PtSSe, ultrathin sheet
functional: RPBE
lowest optical phonon at the zone centre (negative if imaginary): 192.7 cm⁻¹

ZnSiO3 (C2/m)
functional: DFT (r2SCAN)
lowest optical phonon at the zone centre (negative if imaginary): 110.0 cm⁻¹

D022 niobium trialuminide, [001] axis strained uniaxially by +3.6%
functional: DFT-PBEsol
lowest optical phonon at the zone centre (negative if imaginary): 158.5 cm⁻¹

WMoSi4 (Cmmm), (100) biaxial strain, ε = -1.5%
functional: PET-OMAD-S (machine-learned potential)
lowest optical phonon at the zone centre (negative if imaginary): 189.6 cm⁻¹

Pb2SnHfS6 (Amm2)
functional: MACE-MPA-0 (machine-learned potential)
remark: doubtful: it relaxed to a cell whose proportions differ from the given one's by over 8%
lowest optical phonon at the zone centre (negative if imaginary): -51.50 cm⁻¹

hexagonal close-packed titanium, (0001) biaxial strain, ε = +1.5%
functional: MEAM (force field)
lowest optical phonon at the zone centre (negative if imaginary): 174.6 cm⁻¹

CdZn4SSe4 (R3m)
functional: Stillinger-Weber (force field)
lowest optical phonon at the zone centre (negative if imaginary): 43.68 cm⁻¹

Al2PAs (Pmn21)
functional: DFT-PBEsol
lowest optical phonon at the zone centre (negative if imaginary): 86.65 cm⁻¹

Ta6Co7 (R-3m)
functional: MACE-MPA-0 (machine-learned potential)
lowest optical phonon at the zone centre (negative if imaginary): 52.51 cm⁻¹

Cs2NaBr3 (P-3m1)
functional: PET-MAD-S 1.6 (machine-learned potential)
lowest optical phonon at the zone centre (negative if imaginary): 38.99 cm⁻¹

RuCo3 (Pm-3m)
functional: MACE-MPA-0 (machine-learned potential)
lowest optical phonon at the zone centre (negative if imaginary): 134.5 cm⁻¹

CuO, sheet
functional: DFT-PBE
lowest optical phonon at the zone centre (negative if imaginary): 129.8 cm⁻¹